Within PBEsol ΔSCF on r2SCAN+rVV10 geometries, a C atom (in C4H12NSi; bonded to 2 H, N and C; one of 2 alike) of the adsorbed product of the step O-H* + SiH2(NEt2)2 → O-SiH2(NEt2)* + HNEt2 on SiO2(101) (α-cristobalite, single SiOH: 4.9 nm⁻²) (surface coverage 0.61 nm⁻²) (remark: not checked against measurements; the product may have lower forms) is found to have a C 1s core-level shift (CLS) vs. gas-phase BDEAS C bonded to 2 H, N and C of 0.07 eV.

Within HSE06 on r2SCAN geometries, an O atom (bonded to 1 In and 2 Ga; 3.55 Å from the defect) at an O vacancy (charge +2; the missing O was bonded to 2 In and 1 Ga; nearest metals Ga at 2.0 Å, In at 2.3 Å, In at 2.5 Å, Ga at 2.7 Å and In at 3.0 Å) in indium gallium oxide (amorphous, 2 In per 1 Ga) (remark: such values missed their lab check; a learned potential made the glass) is found to have a nuclear quadrupole coupling constant C_Q of ¹⁷O of 4.56 MHz.

Within r2SCAN ΔSCF on r2SCAN+rVV10 geometries, a surface Hf atom (bonded to 4 F and 4 O; 2.2 Å below the adsorbate-free surface's top heavy atom) beside intact adsorbed ClF3 on HfO2(-111) (monoclinic, fluorinated, F coverage 18.3 nm⁻²) (surface coverage 0.76 nm⁻²) (remark: its lab check passed, but had no case like this; the surface is metastable, as it has a lower form; partly dissociated, with a bond stretched by over 18%; its calibration, in a metal, may not carry over; a bond of the surface opens; less sure for a transition metal in a compound) is found to have an EB(Hf 4f7/2) (adsorbate-free surface E_vac = 0, calibrated to one experimental line) of 24.77 eV.

A Ga atom (bonded to 4 O; 3.57 Å from the defect) at an O vacancy (charge +2; the missing O was bonded to 3 Ga; nearest metals Ga at 1.6 Å, Ga at 2.4 Å, Ga at 3.1 Å, In at 3.3 Å and Ga at 3.6 Å) in indium gallium oxide (amorphous, 1 In per 5 Ga) was studied in LAK on r2SCAN geometries (remark: such values missed their lab check; a learned potential made the glass; includes a lasting rearrangement of the glass), where its nuclear quadrupole coupling constant C_Q of ⁷¹Ga equals -27.0 MHz.

Within PBEsol on HSE06 geometries, Re on Si's site in 4H-SiC (P63mc) (4H polytype, charge +1, spin 1, on the quasi-cubic site of Si, about C3v symmetry, nucleus: Si with 4 C at 1.87 to 1.91 Å, 3.09 Å from the atom with the most spin, mean of 3 alike) is found to have a Voronoi atomic spin population ρ of 0.025 electrons.

Within r2SCAN+rVV10, a C atom (bonded to 3 H and N; C-N 1.45 Å; one of 3 alike) of intact adsorbed HfCp(NMe2)3 on Si(100)-(2×1) with the dangling bond of every dimer atom saturated by one F (surface coverage 0.85 nm⁻²) (remark: partly dissociated, with a bond stretched by over 18%; at best metastable, as a reacted form is lower) is found to have a shortest C–H bond length of 1.09 angstrom, a distance from C to its farthest bonded H neighbor of 1.10 angstrom and a Δz above the uppermost heavy atom of the adsorbate-free surface of 3.0 angstrom.

Within RPBE//rev-vdW-DF2, Zn(C2H5)2Cl/W(110) (remark: the same calculation in rev-vdW-DF2 missed its lab check; a bond is so stretched that an adsorbate may be little more than its pieces; some starts fell apart, so it may be short-lived) is found to have a reaction energy to form it from solid zinc and gaseous CH4, HCl and H2 of 2.96 eV.

Within HSE06 on r2SCAN geometries, a Zn atom (bonded to 5 O at 1.92 to 2.32 Å) in amorphous In-Ga-Zn oxide (In:Ga:Zn = 3:2:1) (defect-free, quenched sample 4) (remark: such values missed their lab check; a learned potential made the glass) is found to have a zinc-67 quadrupolar coupling C_Q of -11.8 MHz.